Computed values

## copper germanium telluride (Cu2GeTe3) (Cm), Pb at the Ge position (Pb_Ge), 1 out of 5
r2SCAN results
electronic density of states near the Fermi level (within about 0.4 eV): 0.247 states/eV per atom

## Ag3Cu2 (P4/mmm)
PBEsol results
electronic density of states near the Fermi level (within about 0.4 eV): 0.287 states/eV per atom